Formula & Symmetry & System & Method & Remark & Equilibrium charge state q at the dislocation core for E_F = E_VBM + E_g/2 [e] & Most stable charge state in the bulk with the Fermi level at mid-gap [e] \\
\hline
gallium(III) arsenide & F-43m, No. 216 & S_As at the Ga core of the vacancy-type Frank partial, Burgers vector 1/3⟨111⟩, line along ⟨110⟩, fault plane (111), lowest core structure found, one defect per 16.0 Å of line & HSE06 on r2SCAN geometries & not checked against measurements & 1 & 1 \\